A15 Nb3Bi by PET-OMAD-S (machine-learned potential) => Poisson's ratio (Hill average) 0.321, longitudinal speed of sound in a polycrystal 4.772 km/s, transverse speed of sound in a polycrystal 2.450 km/s, elastic Debye temperature 307.6 K
Cr2Rh (Fd-3m) by HSE => Poisson's ratio (Hill average) 0.287, longitudinal speed of sound in a polycrystal 7.032 km/s, transverse speed of sound in a polycrystal 3.845 km/s, elastic Debye temperature 558.8 K
Sr6HfO8 (Fm-3m) by GGA-PBEsol => Poisson's ratio (Hill average) 0.240, longitudinal speed of sound in a polycrystal 5.628 km/s, transverse speed of sound in a polycrystal 3.292 km/s, elastic Debye temperature 422.8 K
TiSiO4 (F-43m) by GGA-PBEsol => Poisson's ratio (Hill average) 0.397, longitudinal speed of sound in a polycrystal 8.938 km/s, transverse speed of sound in a polycrystal 3.695 km/s, elastic Debye temperature 454.0 K
W6AlGe (Pm-3) by HSE => Poisson's ratio (Hill average) 0.268, longitudinal speed of sound in a polycrystal 5.482 km/s, transverse speed of sound in a polycrystal 3.087 km/s, elastic Debye temperature 412.6 K
LuZr3N4 (Pm-3m) by GGA-PBEsol => Poisson's ratio (Hill average) 0.231, longitudinal speed of sound in a polycrystal 7.343 km/s, transverse speed of sound in a polycrystal 4.343 km/s, elastic Debye temperature 625.6 K
Hf3TiN (Pm-3m) by GGA-PBEsol => Poisson's ratio (Hill average) 0.254, longitudinal speed of sound in a polycrystal 4.972 km/s, transverse speed of sound in a polycrystal 2.856 km/s, elastic Debye temperature 366.7 K
NbPtNi4 (F-43m) by GGA-PBEsol => Poisson's ratio (Hill average) 0.293, longitudinal speed of sound in a polycrystal 5.917 km/s, transverse speed of sound in a polycrystal 3.203 km/s, elastic Debye temperature 464.8 K
InB3N4 (P-43m) by GGA-PBEsol => Poisson's ratio (Hill average) 0.271, Vickers hardness (empirical estimate) 22.70 GPa, longitudinal speed of sound in a polycrystal 9.498 km/s, transverse speed of sound in a polycrystal 5.327 km/s, elastic Debye temperature 883.8 K
ZrMoTiTe6 (R3) by rVV10 => Poisson's ratio (Hill average) 0.259
Rb2NaRhF6 (Fm-3m) by GGA-PBEsol => Poisson's ratio (Hill average) 0.270, longitudinal speed of sound in a polycrystal 4.195 km/s, transverse speed of sound in a polycrystal 2.353 km/s, elastic Debye temperature 315.0 K
Y2SnN2 (I4/mmm) by GGA-PBEsol => Poisson's ratio (Hill average) 0.284, longitudinal speed of sound in a polycrystal 5.213 km/s, transverse speed of sound in a polycrystal 2.861 km/s, elastic Debye temperature 370.5 K